Computed values

At the RPBE + harmonic transition-state theory on rescaled r²SCAN geometries and vibrations level, C_i diffusion in trigonal Ta2N (P-31m, #162) (direction of highest diffusivity, parallel to the (001) plane, at equilibrium C replaces one N and pushes it off its site) (remark: not checked against measurements; the lowest interstitial has a host atom off its site, which may take a high barrier to reach; in the undisturbed crystal it would dissolve less, bind to vacancies more strongly and perhaps move faster; reaching this path from the most stable site may cost more) shows a log₁₀ D (D in m²/s) at 100 °C of -48.8, a log₁₀ D (D in m²/s) at 400 °C of -30.3, a log₁₀ D (D in m²/s) at 800 °C of -21.7, a diffusion E_a (local Arrhenius slope, 400 °C) of 3.07 eV and a log10 D_0 (D_0 in m²/s, T = 400 °C) of -7.3.
At the r²SCAN+rVV10 on rescaled PBEsol geometries level, the (7 11 9) face of cubic TiN (Fm-3m, #225) (unreconstructed, vicinal to Ti-terminated (111), lowest-energy step-edge termination (PBEsol, midway chemical potentials), least-coordinated atom Ti with 3 neighbours, 1 excess N atom per period relative to bulk and terraces) (remark: not checked against measurements; a single point with large forces left, so relaxing it would change the energy; run without spin, though a magnetic state lies lower) shows a surface energy (chemical potentials midway between the pure elements' limits) of 3.99 J m-2.
According to HSE06-D3//r²SCAN+rVV10, SiMe3F adsorbed on bare monoclinic HfO2(-111) (coverage 0.76 per nm², reacted: split into SiC3H9 (on O) and F (on Hf), 1 Si-F bond opened) (remark: not checked against measurements; other products may be lower) has an adsorption energy of the reacted state relative to the gas-phase molecule (negative if exothermic) of -2.24 eV.
According to r²SCAN+rVV10, Ag(111) + 6.9 F/nm² (adsorbed on the bare surface) (0.86 nm² slab cell) has a N_broken (back bonds, per cell) of 0.
At the ωB97M-V/C-PCM//B3LYP-D4 with no outer waters and a literature proton hydration energy level, the ionization equilibrium [Au(NH2OH)(H2O)]⁺ ⇌ H⁺ + [Au(NH2OH)(OH)] in aqueous media (ligand, in any protonation state: hydroxylamine) (remark: the same calculation in ωB97M-V/SMD missed its lab check) shows a pKa (25 °C) of 1.0.
At the r2SCAN meta-GGA level, a complex of a Li atom occupying a Ga lattice site and an O vacancy in monoclinic Ga2O3 (with the Ga site 4-coordinated by O (⟨d⟩ = 1.84 Å) and the O site 3-coordinated by Ga (⟨d⟩ = 1.91 Å), net spin moment 1 μ_B at q = +1, 0 μ_B at q = 0) shows a generalized coordinate change ΔQ, charge states +1/0 of 2.21 amu^½ Å and a largest atomic displacement between the +1 and 0 charge states of 0.21 angstrom.
At the rev-vdW-DF2 level, SiH2Cl2 on Si-terminated CoSi2(111) with 1.3 iPr-amd nm⁻² preadsorbed (1.49 nm² cell, iPr-amd: N,N'-diisopropylacetamidinate) (remark: this method missed its lab check on clean surfaces) shows an E_ads (negative if bound) of -0.36 eV.
According to r2SCAN meta-GGA, an O atom (bonded to 2 Ga and 1 Zn; 2.80 Å from the defect) at interstitial H (charge -1; as a hydroxyl; nearest metals Zn at 2.4 Å, Ga at 2.5 Å, Ga at 2.6 Å, Zn at 2.7 Å and Ga at 3.0 Å) in non-crystalline Ga-Zn oxide of metal composition Ga:Zn = 1:1 (remark: not checked against measurements; a learned potential made the glass; metals trap two of the electrons; includes a lasting rearrangement of the glass; without the cell's charged background, about 0.2 eV higher per unit of positive charge; with the core hole its sign may differ) has an initial-state O 1s core-level binding energy shift relative to the O average in the defect-free film of -0.67 eV and an initial-state ΔBE(O 1s) vs. the same atom without the defect of 0.05 eV.
According to r²SCAN ΔSCF on r²SCAN+rVV10 geometries, a surface Al atom (bonded to 6 Ru and 3 Al, and to Ru of the adsorbate; 0.1 Å below the adsorbate-free surface's top heavy atom; one of 2 alike) beside intact adsorbed (2,4-dimethylpentadienyl)(ethylcyclopentadienyl)ruthenium on bare RuAl(110) (coverage 1.00 per nm²) (remark: its lab check passed, but had no case like this; partly dissociated, with a bond stretched by over 18%) has a ΔBE(Al 2p3/2) vs. the substrate peak of 0.09 eV, an Al 2p3/2 core-level shift excluding final-state screening, relative to the same line of the substrate of 0.24 eV and a final-state (screening) contribution to the Al 2p3/2 binding energy shift from the substrate line of -0.15 eV.
At the LAK + Landauer transport level, C at the Σ3(112)[1-10] symmetric tilt GB in fcc Ir (interstitial, 2.76 solute atoms/nm²) (remark: the same calculation in r2SCAN missed its lab check on pure metals' clean boundaries; may not be converged) shows an added area-specific resistance vs. the undoped boundary of -0.027 fΩ m², a specific resistance of 0.576 fΩ m², an average reflection probability R of 53.2 % and a Landauer G/A of 0.9227 ×10¹⁵ S/m².
At the r²SCAN+rVV10 level, NH2-functionalized reconstructed α-cristobalite SiO2(101) after adsorbing 0.6 HF per square nanometre (1.63 nm² slab cell) (remark: from a provisional projection; the surface is metastable, as it has a lower form) shows an initial-state average ICOHP of the back bonds to O left unbroken, for surface Si that gains 1 added F neighbours of -8.91 eV and an avg. ICOHP (Si–O back bonds, intact), after modification, surface Si bound to 1 added F of -9.21 eV.
At the RPBE//r²SCAN+rVV10 level, the removal of one surface atom as GaF3(g) on bare GaN(10-10) following fluorine adsorption, 8.1 × 10¹⁴ cm⁻² F added (0.99 nm² slab cell) (remark: not checked against measurements; a rebuilt layer, which a real surface needn't reach; an upper bound) shows a ΔE_rem (minimum over sites found, any ligands supplied by the surface) of 3.63 eV.
According to rev-vdW-DF2, the band of the symmetric C-H stretch of CH3 bonded to N (mixed with the C-H stretch of CH2 bonded to C and N; one mode per cell) at the reacting site before the step N-Hf(NH2)(NEtMe)2* + NH3 → N-Hf(NH2)2(NEtMe)* + HNEtMe (earlier: Hf(NEtMe)4 binds at N-H and loses NEtMe as HNEtMe, then NH3 replaces the grafted group's NEtMe with NH2, releasing HNEtMe) on β-Si3N4(0001) with NH2 and NH coverages of 6.0 and 6.0 nm⁻² (1.5 nm² per periodic cell) (remark: not checked against measurements) has an absolute IR intensity A per cell (E-field perpendicular to the surface) of 110 km/mol.
At the LAK on r²SCAN geometries level, a Ga atom (bonded to 5 O; 3.68 Å from the defect) at an O vacancy holding one H (charge -1; as H on metal; the missing O was bonded to 1 In and 2 Ga; nearest metals Ga at 1.7 Å, In at 1.9 Å, Ga at 2.1 Å, Ga at 3.1 Å and Ga at 3.6 Å) in amorphous In-Ga oxide (In:Ga = 1:5) (remark: such values missed their lab check; a learned potential made the glass; metals trap two of the electrons, and in HSE06 such forms are almost never as stable as charge +1) shows a ⁷¹Ga quadrupolar coupling constant C_Q of -12.4 MHz.
According to harmonic transition-state theory on optB88-vdW//rev-vdW-DF2, the reaction Al(C2H5)2(Cp)* → Al(C2H5)2* + (Cp)* on Al/Rh-terminated RhAl(110) (remark: the same calculation in rev-vdW-DF2 missed its lab check on barriers; an adsorbate's ring lies on the surface, and has nearly left its metal) has a log10 k_f(200 °C) in s⁻¹ of 8.5, a log10 k_f(300 °C) in s⁻¹ of 9.6 and a log10 k_f(400 °C) in s⁻¹ of 10.3.
At the RPBE level, Nb diffusion along the Σ17 (530)[001] symmetric tilt grain boundary in bcc Mo (remark: the same calculation in r2SCAN missed its lab check; may depend on the cell's width) shows an activation energy in the easiest direction minus the bulk value of -1.08 eV and a difference between grain-boundary and bulk activation energies plus segregation energy (lowest-barrier direction) of -1.25 eV.
According to r2SCAN meta-GGA, an In atom (bonded to 5 O and 1 H; to 6 O without the defect; 2.00 Å from the defect) at an O vacancy with one H 2.7 Å away (charge -1; as H on metal; the missing O was bonded to 1 In and 2 Ga; the metals nearest to the vacant site are Ga at 0.8 Å, In at 2.3 Å, Ga at 2.8 Å, Ga at 3.2 Å and Ga at 3.5 Å) in non-crystalline In-Ga oxide of metal composition In:Ga = 1:2 (remark: such values missed their lab check, which had only other elements; a learned potential made the glass; metals trap two of the electrons, and in HSE06 such forms are almost never as stable as charge +1; the sign means little, as η is near 1) has a ¹¹⁵In NQCC (C_Q) of -116 MHz and an EFG tensor asymmetry of 0.97.
According to RPBE ΔSCF on r²SCAN+rVV10 geometries, an N atom (in NH2; bonded to 2 H, and to 3 Ti of the surface) of the adsorbed product of the step NH3 → NH2* + H* (NH3 dissociates at a bond to H) on bare (0001)-oriented titanium surface (adsorbed at a surface density of 0.84 × 10¹⁴ per cm²) (remark: not checked against measurements; the product may have lower forms) has a XPS chemical shift of N 1s vs. N bonded to 3 H in NH3(g) (adsorbate-free surface work function added) of -2.76 eV.
According to r2SCAN meta-GGA, Mg on In's site next to interstitial H in zinc-blende InP (F-43m) (charge 0, C3v symmetry, local vibrational mode: the highest of 8, mainly a stretch of P-H) (remark: the cell may be too small) has a mode kinetic energy fraction on the defect H of 0.97, a mode KE fraction on one P (1.41 Å from defect H) of 0.03 and an angular deviation from ⟨111⟩ of the motion of the hydrogen atom in the defect of 1 deg.
At the harmonic transition-state theory on rev-vdW-DF2 level, the reaction SiH3Cl* → SiH3* + Cl* on Si-terminated PtSi(011) (axes b < a < c) precovered with 6.3 Cl per nm² (slab cell with a surface area of 1.58 nm²) (remark: this method missed its lab check on clean surfaces' barriers; the layer rearranges into a higher form than its reference, and a lower one may exist; the surface itself rearranges) shows a log10(k_rev/s⁻¹) at 300 °C, per site at unit coverages of 1.3.
According to rev-vdW-DF2, Cl loss from SiBrCl3* to give SiBrCl2* and Cl* on the Si-terminated (210) facet of HfSi (axis convention b < c < a) (remark: not checked against measurements) has a reaction energy with each species adsorbed separately of -2.29 eV.
At the HSE06 hybrid DFT level, a Si atom (bonded to 2 O at 1.66 Å, 1 C at 1.89 Å and 1 Si at 2.50 Å; 1.4 Å from the defect's centre; 1.2 Å into the amorphous SiO2 from the interface at the C face (000-1) of 4H-SiC) at an O vacancy (charge 0; 1.7 Å into the amorphous SiO2 from the interface at the C face (000-1) of 4H-SiC) in a stack of SiO2 on the {0001} faces of 4H-SiC (structural model 3) (remark: one small model of the interface) shows an IAO atomic charge of silicon in the electronic ground state of 1.18 e.
According to transition-state theory on HSE06-D3(BJ)//r²SCAN+rVV10 with a ωB97M-V cluster correction, the reaction SiHCl3(g) → SiHCl2* + Cl* (dissociative adsorption; SiHCl2 goes to the Ge atom and Cl to the Ga atom) at the two atoms of one dimer (bare Ge and bare Ga) on otherwise H-covered Ge(001)-2×1 (2.56 nm² cell) (remark: r2SCAN+rVV10 missed its lab check on barriers) has a log10 of the gas-surface reaction rate in s⁻¹ per free site at a reactant gas pressure of 1 Torr and 300 °C of -1.3, a log10 of the gas-surface reaction rate in s⁻¹ per free site at a reactant gas pressure of 1 Torr and 400 °C of -0.9, a log10 of the gas-surface reaction rate in s⁻¹ per free site at a reactant gas pressure of 1 Torr and 500 °C of -0.6, a lg(k/s⁻¹), adsorbed state → TS, at 300 °C of 4.6, a lg(k/s⁻¹), adsorbed state → TS, at 400 °C of 5.8 and a lg(k/s⁻¹), adsorbed state → TS, at 500 °C of 6.6.
According to r²SCAN molecular dynamics, one impact of a neutral 15 eV Ar atom on free-standing SLG (normal incidence, impact parameters 1.10 and 1.11 Å to two top-layer C atoms, slab at 0 K, depth measured from the topmost host atom, positive inward) (remark: one trajectory, not a mean) has a projectile depth at 86.9 fs of -2.33 angstrom.